We ran transition-state theory on r2SCAN+rVV10 on the reaction O-H* + HfCl4 → O-HfCl3* + HCl at a full inhibitor layer of butanethiol (bound by BuSH + OH* → C4H9S* + H2O; 3.8 per nm²) on hydroxylated m-HfO2(-111) (2.3 terminal OH/nm², 2.3 bridging OH/nm²) (surface cell area 1.31 nm², p = 10 Pa) (remark: not checked against measurements; from a constrained structure, not a true saddle; other bonds change too; the true top may be higher; with estimated vibrations) and found that its log10 of the net rate per site in s⁻¹ at 150 °C, ignoring competing reactions is -8.5, its log10 of the net rate per site in s⁻¹ at 250 °C, ignoring competing reactions is -7.2 and its log10 of the net rate per site in s⁻¹ at 350 °C, ignoring competing reactions is -6.2.
We ran optB88-vdW//r2SCAN+rVV10 on the reaction [C4H11Si]* + Ru(tmm)(CO)3 → [C4H11Si]Ru(tmm)(CO)2* + CO (Ru(tmm)(CO)3 = tricarbonyl(trimethylenemethane)ruthenium) at a full inhibitor layer of butylsilane (bound by SiH3(nBu) → SiC4H11* + ½ H2; 5.6 per nm²), less one molecule per cell, on clean TiN(100) surface (in-plane cell area 1.78 nm²) (remark: not checked against measurements; from a constrained structure, not a true saddle) and found that its transition-state energy relative to the separated reactants is 4.10 eV and its E_a from the adsorbed state is 4.81 eV.